First-principles data

[ωB97X-D3(BJ)] vapor-phase conversion of HfH3I and AlH3 into HfH4 and AlH2I by exchange of ligands: 298 K reaction entropy at 1 bar = -1.8 J/(mol K), ZPE contribution to the enthalpy of reaction = 0.0 kJ/mol
[HSE06-D3(BJ)//r2SCAN+rVV10 with a CCSD(T) cluster correction] Si(100)-(2×1), with one H on each dimer atom, reaction Si-H* + SiH2(NMe2)2 → Si-SiH2(NMe2)* + HNMe2 (ligand exchange on a hydrogen-ended surface), 1.18 nm² cell (remark: not checked against measurements; a higher saddle may lie on the way): transition-state energy above the adsorbed reactants = 1.11 eV, transition-state energy relative to the separated reactants = 0.49 eV, reverse activation energy from an intermediate = 0.38 eV
[DD-r2SCAN] rutile titanium(IV) oxide, nickel incorporated on the titanium sublattice (NiTi), net magnetization 0 μB (q = 0), 1 μB (q = -1) (remark: the same atoms are lower as another defect; the spin is unsure; a lower electronic state was found; depends on the cell's size; the host also self-traps holes; such values missed their lab check): vertical photoionization energy for hole emission from charge state 0 = 1.58 eV
[PBEsol] Bi_3 on hydroxylated α-Al2O3(0001) (15.3 bridging OH nm⁻²), lowest total energy among the structures sampled, no cluster-surface reaction (remark: the same calculation in r2SCAN+rVV10 missed its lab check; the flat form isn't level): average adatom–adatom binding energy per atom of the cluster, isolated-adatom reference (positive = attractive) = 1.63 eV, binding energy of one atom to the rest of the adsorbed cluster, relative to an isolated adatom (positive if bound) = 2.29 eV, per-atom atomisation energy of the adsorbed cluster into gas-phase atoms, leaving the clean slab = 2.08 eV
[harmonic transition-state theory on rev-vdW-DF2] SiH4* dissociation into SiH3* and H* on the Si-terminated (112) surface of tetragonal MoSi2 with 9.7 preadsorbed F atoms per nm², periodic surface cell of 1.24 square nanometres (remark: this method missed its lab check on clean surfaces' barriers; the barrier may be too high, as the path starts above the reactants' lowest state; the surface itself rearranges; the layer rearranges into a higher form than its reference, and a lower one may exist; may include a further rebuilding of the surface): log10 of the reactive sticking coefficient at 300 °C, neglecting site blocking by the layer = -9.0
[LAK on r2SCAN+rVV10 geometries] heavily Cl-doped γ-InSe (R3m), [Cl] = 3.4×10²⁰ cm⁻³ (2% of Se sites), layered bulk, periodic neutral impurities, site with 3 In neighbors in the layer's upper half (z), cell held at the host r2SCAN+rVV10 lattice, SOC neglected (remark: the same calculation in HSE06 missed its lab check; the sampled k-points may miss some valleys): electron optical mass = 0.344 m₀, bare free-carrier plasmon energy = 1.17 eV
[r2SCAN on HSE06 geometries] m-zirconium(IV) oxide, magnesium-chlorine pair (MgZr–ClO), charge -2, spin 1/2, on the O site with 3 Zr at a mean 2.09 Å, about C1 symmetry, nucleus: Zr with 7 O at 2.03 to 2.28 Å, 3.98 Å from the atom with the most spin (remark: hardly checked against measurements for such a metal; much of the isotropic part may be the PAW potential's error; the isotropic part is numerically unsure by about 3 MHz; the orbital term is left out, and may be large; the isotropic part lacks core polarization; in a test radical the isotropic part was over 25% off the all-electron value): a_iso(⁹¹Zr) = 5.68 MHz
[r2SCAN+rVV10] beta-ZrF4 (-111), ligand transfer F* + In(CH3)3 → CH3* + InF(CH3)2, which hands CH3 to a top Zr atom (originally bonded to 6 F), in-plane supercell area: 1.80 nm2 (remark: this method missed its lab check on barriers; a higher saddle may lie on the way; a ligand has nearly transferred in the adsorbed state; a lower path may exist; the barrier may be largely the molecule's release from another site; the saddle may be that of another motion): ΔE‡ relative to the adsorbed state = 0.59 eV
[RPBE on r2SCAN geometries] Ta4N5 (I4/m), Ir on Ta's site (remark: not checked against measurements): solution energy of Ir relative to bulk Ir and bulk Ta = 5.16 eV
[r2SCAN-D4//ωB97X-D3(BJ)] vapor-phase conversion of Mo(CH3)3Cl2 and Al(CH3)3 into Mo(CH3)4Cl and Al(CH3)2Cl by exchange of ligands (remark: not checked against measurements): enthalpy of reaction at 298 K = -25.0 kJ/mol
[rev-vdW-DF2] amorphous SiO2 with 4.1 OH per nm², band of the wag of CH2 bonded to C and N (2 modes per cell) at the reacting site after the step O-H* + SiMe3(NC4H8) → O-SiMe2(NC4H8)* + CH4, 1.5 nm² cell (remark: not checked against measurements; one small patch, and a learned potential made the glass; the product may have lower forms): IR intensity per cell from the dynamic dipole normal to the surface = 0.6 km/mol
[r2SCAN+rVV10 on rescaled r2SCAN geometries] Ta2AlC (#194), one Cl atom captured by the Ta monovacancy, Cl adjacent to 3 Al and 1 Ta (remark: not checked against measurements): interstitial Cl–vacancy binding energy without zero-point correction (positive = attractive) = 1.66 eV, Cl–vacancy binding energy (relative to interstitial Cl, positive for attraction, with r2SCAN ZPE correction) = 1.67 eV
[r2SCAN+rVV10] a shorted capacitor of polar (Pca21) Hf0.5Zr0.5O2 (001) between Mo(110) electrodes, 8 cation planes thick, ordered alloy, bcc Mo strained to fit the film, abrupt single-domain model, polarization counted from cubic fluorite, with 1/2 O removed and 1/2 F added for each outermost cation at its top interface, polarized toward the top interface (remark: not checked against measurements): E_⊥ in the film (normal to the film plane, negative if opposing P) = 0.3 MV/cm
[harmonic transition-state theory on r2SCAN+rVV10//rev-vdW-DF2] Langmuir–Hinshelwood reaction between Al(CH3CH(CH2)CH3)2* and RuCl4* yielding Al(CH3CH(CH2)CH3)2Cl* and RuCl3* on the Al/Ru-terminated RuAl(110) slab (remark: the same calculation in rev-vdW-DF2 missed its lab check on barriers; the slab's lower magnetic state isn't used): log10 of the forward rate constant in s⁻¹ at 200 °C, per site at unit coverages = 3.9, log10 of the forward rate constant in s⁻¹ at 300 °C, per site at unit coverages = 5.4, log10 of the forward rate constant in s⁻¹ at 400 °C, per site at unit coverages = 6.4, log10 of the reverse rate coefficient in s⁻¹ per surface site at 300 °C, for unit coverages of the reacting species = 6.6
[HSE06 on r2SCAN+rVV10 geometries] ZnS in the flat-layer P6_3/mmc-type hexagonal structure (planarity imposed), 33.3% of cation sites occupied by Mg, fully relaxed Zn32Mg16S48 supercell, one special quasi-random structure (remark: not checked against measurements): energy above the wurtzite phase = 251.0 meV per formula unit
[DD-r2SCAN] rutile germanium(IV) oxide, gold incorporated on the germanium sublattice (AuGe), net magnetization 1 μB (q = 0), 2 μB (q = -1): (−/0) defect level above the top of the valence band = 3.06 eV, (−/0) defect level below the bottom of the conduction band = 1.94 eV
[rev-vdW-DF2] unmodified TiN (100) surface, ordered monolayer of the alkyne C20H38 (R-C≡CH → RCC* + ½ H2, R = octadecyl), 1-molecule cell, 3.74 molecules/nm² (remark: this kind of calculation missed its lab check; such tilts were far too large): tail-group tilt (from surface normal) = 50 deg
[transition-state theory with Eckart tunneling on ωB97M-V//ωB97X-D3(BJ)] gas-phase formation of Ru(HCOO)F4 and HF from RuF5 and HCOOH by protonolysis (remark: this method missed its lab check on rates; overstated, as the saddle lies below the reactants): log10 rate constant (cm3 molecule-1 s-1, 100 °C, high-P limit) = -9.4, log10 rate constant (cm3 molecule-1 s-1, 200 °C, high-P limit) = -9.5, log10 rate constant (cm3 molecule-1 s-1, 300 °C, high-P limit) = -10.0, log10 rate constant (cm3 molecule-1 s-1, 400 °C, high-P limit) = -10.5
[r2SCAN+rVV10] vitreous La2Hf2O7, reaction La-O + HCl → La-Cl + H-O of one molecule with one La-O bond, one 2.41 Å La–O bond picked for a low transition state and a low product, attacked La bonded to 6 O, leaving O bonded to 1 Hf and 2 La at 86° and 117° to the bond (remark: this method missed its lab check on reaction energies; a learned potential made the glass; other bonds change too; the search is unsure in glasses with a metal; the molecule falls apart with no barrier; the attacked bond doesn't fully break; the energy may include a settling of the glass): reaction energy ΔE referenced to the isolated molecule and the bare glass, negative if favorable = -2.39 eV
[G0W0@ωB97X-D3(BJ)//ωB97X-D3(BJ)] gaseous COBr2, name: carbonyl bromide (remark: not checked against measurements): electron binding energy of occupied level 10, numbered downward from the highest with degenerate levels taken together = 25.4 eV, electron binding energy of occupied level 11, numbered downward from the highest with degenerate levels taken together = 26.4 eV, electron binding energy of occupied level 12, numbered downward from the highest with degenerate levels taken together = 34.3 eV
[PBEsol] RhAl (rhodium aluminide) (#221), randomly distributed substitutional F on Rh sites, concentration 12% on the rhodium sublattice, 6.1 per 100 sites overall (remark: many defects may have changed form on relaxing): Fermi-level DOS per atom = 0.21 states/(eV atom)
[r2SCAN] amorphous oxide with a metal composition of In:Ga:Zn = 2:1:3, O atom (bonded to 2 In, 1 Ga and 1 Zn; 3.13 Å from the defect) at an O vacancy holding one H (charge -1; as H on metal; the missing O was bonded to 1 In, 1 Ga and 1 Zn; nearest metals Zn at 1.7 Å, Ga at 1.7 Å, In at 2.3 Å, In at 2.8 Å and Zn at 3.2 Å) (remark: such values missed their lab check; a learned potential made the glass; it may ionize in a larger cell; metals trap two of the electrons, and in HSE06 such forms are almost never as stable as charge +1): ¹⁷O C_Q = -1.58 MHz, quadrupole asymmetry parameter η = 0.62
[RPBE//rev-vdW-DF2] breakdown of CHCCHCHCCH2C already adsorbed on iridium (100) into CHCCHCHC* and CH2C*: forward activation barrier from the adsorbed reactant = 1.10 eV
[RPBE on r2SCAN geometries] ZrN (zirconium(III) nitride) (#225), O_N at the (111) CTB with a cation twin plane (remark: not checked against measurements; the reference site may not be converged): segregation energy at the site closest to the fault plane (negative = bound) = -0.022 eV
[r2SCAN+rVV10//rev-vdW-DF2] reaction CoCp2* + O* → Co(Cp)* + cyclo[CH(O)CHCHCHCH]* on Co(0001) (remark: the same calculation in rev-vdW-DF2 missed its lab check; its magnetic state may differ from rev-vdW-DF2's; only an estimate, as no saddle converged): E_act vs. separately adsorbed reactants = 0.95 eV
[ωB97M-V/SMD//B3LYP-D4 with 12 explicit outer waters] aqueous species FeI2(H2O)4⁺, oct., spin mult. 6: summed IAO partial charge of the outer waters = 0.49 e
[HSE06-D3(BJ)//r2SCAN+rVV10] crystalline Sc2O3 (Ia-3), etch reaction 1/2 Sc2O3(s) + 3 H(Me2amd)(g) → Sc(Me2amd)3(g) + 1.5 H2O(g) (Me2amd = N,N'-dimethylacetamidinate) (remark: only r2SCAN+rVV10 has a lab check's verdict): overall reaction energy per atom removed = 2.26 eV
[PBEsol on HSE06 geometries] rutile tin(IV) oxide, manganese incorporated on the tin sublattice (MnSn), charge 0, spin 3/2, about D2h symmetry, nucleus: O with 1 Mn at 1.96 Å and 2 Sn at 2.09 Å, 1.96 Å from the atom with the most spin, mean of 2 alike: a_iso(¹⁷O) = 0.97 MHz, anisotropic ¹⁷O hyperfine coupling constant b (A∥ = a + 2b) = 2.35 MHz, oxygen-17 quadrupole coupling constant (QCC) = 6.95 MHz, Voronoi atomic spin population ρ = 0.020 electrons
[r2SCAN] Cu (Fm-3m), W-W pair (W on Cu's site), 108-site supercell, 2.48 Å apart, on lattice sites 2.53 Å apart, sharing 4 host neighbours: atomic magnetic moment of tungsten = 0.00 μ_B
[r2SCAN + T-matrix and Boltzmann transport] 4H-SiC (P63mc), La on C's site, 4H polytype, hexagonal (h) C site, charge +3, La relaxed off the site, no free-carrier scattering, 1e20 defects/cm³, averaged over directions (remark: this method missed its lab check on dopants that give free carriers; the defect's scattering is probably a little low): κ_ph at T = 200 K = 142 W/m-K, κ_ph at T = 400 K = 81.5 W/m-K, κ_ph at T = 600 K = 62.3 W/m-K
[RPBE on r2SCAN geometries] ScAl (#221), zirconium diffusing by the vacancy mechanism, replacing scandium, with a scandium-site vacancy as its partner (remark: not checked against measurements; the whole cell distorts, so it may depend on the cell's size; activation energies built on it missed their lab check): migration barrier in all three dimensions = 1.37 eV, peak energy of the highest impurity–vacancy exchange step, measured from the most strongly bound impurity–vacancy pair = 1.37 eV
[HSE06 on r2SCAN geometries] amorphous Ga-Zn oxide (Ga:Zn = 1:5), Zn atom (bonded to 3 O; 3.77 Å from the defect) at an O vacancy (charge +2; the missing O was bonded to 4 Zn; nearest metals Zn at 2.1 Å, Zn at 2.4 Å, Zn at 2.6 Å, Zn at 3.0 Å and Ga at 3.2 Å) (remark: such values missed their lab check; a learned potential made the glass; includes a lasting rearrangement of the glass): ⁶⁷Zn quadrupole coupling constant (C_Q) = 54.7 MHz